DFT results

Compound, Space group, Theory, Single-crystal elastic constant C33 [GPa], Single-crystal elastic constant C44 [GPa], ν_VRH, Longitudinal sound speed in the polycrystalline material [km/s], Isotropic aggregate V_S [km/s], θ_D from elastic constants [K]
BeCu2PbTe4, I-4, GGA-PBEsol, 69.55, 24.91, 0.341, 3.441, 1.692, 188.4
NiAs-type MgSe, P63/mmc, r²SCAN, 151.6, 30.17, 0.263, 5.290, 3.001, 363.3